Computed values

Compound	Symmetry	Case	expt.	Method	Remark	Result
ordered Sc0.5In0.5N	#166	-	-	PBEsol	-	lowest optical phonon at the zone centre (negative if imaginary) 132.6 cm⁻¹
CdI2	-	sheet, biaxial strain ε∥ = +2%	-	PBEsol	-	mean distance to the nearest neighbour 2.991 Å; height between the outermost atoms 3.333 Å; shortest distance from Cd to its first shell of neighbours 2.991 Å; longest distance from Cd to its first shell of neighbours 2.991 Å
ordered Ge0.1Si0.9	#8	ε_[010] = +2%, uniaxial	-	PET-MAD-S 1.6 (machine-learned potential)	-	volume 20.6 Å³ per atom
Cs2CdF2Cl2	P4/mmm	-	-	PET-MAD-S 1.6+D3(BJ) (machine-learned potential)	-	formation energy -2.38 eV per atom
LiBiZr2O6	#123	-	-	r2SCAN	-	volume 13.8 Å³ per atom
YScO3	#194	-	-	PBEsol	-	transverse speed of sound in a polycrystal 4.002 km/s; elastic Debye temperature 562.3 K
ordered Mg0.25Cd0.25Zn0.5Te	#6	-	-	PET-MAD-S 1.6+D3(BJ) (machine-learned potential)	-	volume 30.7 Å³ per atom
Co2RhNiP2	#189	ε_[0001] = -1%, uniaxial	-	PBE	-	volume 11.6 Å³ per atom
Pb2TiRuO6	#25	(001) biaxial strain, ε = +1.6%	-	AM05	doubtful: the k-mesh, or the interpolation on it, may be too coarse	density of states within about 0.2 eV of the Fermi level 0.388 states/eV per atom; spin polarisation near the Fermi level 10.98 %
AgCu	P4/mmm	+3% uniaxial strain along [001]	-	MS2	-	density of states within about 0.2 eV of the Fermi level 0.266 states/eV per atom; mean Fermi velocity 10.42 10⁵ m/s
NbW2Mo	Cmm2	-3% biaxial strain in the (010) plane, other dimensions held	-	PBE	-	density of states within about 0.2 eV of the Fermi level 0.403 states/eV per atom; mean Fermi velocity 7.966 10⁵ m/s
InGaSe2	P63mc	-	-	rVV10	-	formation energy -0.49 eV per atom
TaW3S7Se	P3m1	+3% shear strain between [1-100] and [0001]	-	GFN1-xTB (tight binding)	-	density of states within about 0.4 eV of the Fermi level 0.231 states/eV per atom; energy relative to the unstrained cell 0.324 meV/atom; shear stress 0.210 GPa
WSnSe4	#187	(0001) biaxial strain, ε = -1.2%	-	LDA	-	volume 21.5 Å³ per atom
Na2CoGeO4	#31	ferromagnetic	-	HSE06	-	calculated band gap 2.79 eV
zinc-blende AlP	-	applied [110]–[001] shear of +3.38%	-	GFN1-xTB (tight binding)	-	energy relative to the unstrained cell 3.757 meV/atom; shear stress 1.666 GPa
ordered Ge0.25Sn0.75	#115	-	-	PBEsol	doubtful	density of states within about 0.2 eV of the Fermi level 0.102 states/eV per atom
Bi3SbSeTe5	#8	(100) biaxial strain, ε = -1%	-	PET-OMat-S+D3(BJ) (machine-learned potential)	-	volume 32.2 Å³ per atom
LaYSc2O6	#123	-	-	PBE	-	formation energy -3.19 eV per atom
zinc-blende AlSb	-	[111] axis strained by +1%, remaining dimensions unchanged	unstrained AlSb (sphalerite, F-43m): band gap 1.6 eV (298 K)	GW (G0W0@PBE)	doubtful: the k-points may have missed a band edge, or a crossing of bands	calculated band gap 1.69 eV
CdHg5Se6	#5	-	-	PBE	-	formation energy -0.26 eV per atom
ZnSnPSb	#24	-	-	PBE	-	volume 27.7 Å³ per atom
Hf2SeTe3	P3m1	-	-	PBE+D3(BJ)	-	density 8.133 g/cm³; mean distance to the nearest neighbour 2.819 Å; lattice constant a 3.792 Å; lattice constant c 13.43 Å; mean distance from the Hf site to its 6 nearest neighbours 2.838 Å
LaLuAl2O6	#121	-	-	LDA	-	calculated smallest direct gap 3.781 eV
YTeI	-	sheet	-	WC+SOC	-	hole mass (harmonic mean over directions) 0.426 m_e
CuMn2AsSe4	#8	(001) biaxial strain, ε = +2%	-	PBEsol	-	longest distance from Mn to its first shell of neighbours 2.539 Å; strain normal to the (001) plane -2.357 %
ordered NbS0.5Se1.5	#156	-	-	LDA	doubtful: it includes the strain energy of another functional's geometry	formation energy -0.97 eV per atom
ScPb2NbO6	#25	-	-	WC	doubtful: it includes the strain energy of another functional's geometry	formation energy -2.41 eV per atom
ordered Ge0.25Si0.75O2	#47	-	-	PBEsol	-	calculated band gap 3.89 eV
Ru5Pt	#59	(001) biaxial strain, ε = +0.75%	-	r2SCAN	-	lattice constant a 2.745 Å; lattice constant b 13.03 Å; lattice constant c 4.688 Å; density 13.88 g/cm³; mean distance to the nearest neighbour 2.641 Å; shortest distance from Ru to its first shell of neighbours 2.601 Å
Cr4OS3Cl4	Pmm2	-	-	HSEsol	-	net magnetic moment 1.00 μB per atom
FePI	Pmn21	-	-	PBE	-	hole mass (harmonic mean over directions) 0.556 m_e